Computed values

* OsBa₂HO₆ (Cm, monoclinic), Rb_{Ba} center, 1-in-10 replacement: r2SCAN (remark: not the ground state) unit-cell edge length a 8.003 angstrom, unit-cell parameter b 9.054 angstrom, unit-cell parameter c 5.498 angstrom, ⟨d_NN⟩ (dopant site, 10-fold coordination) 2.966 angstrom, ΔV_atom/V_atom 0.725 %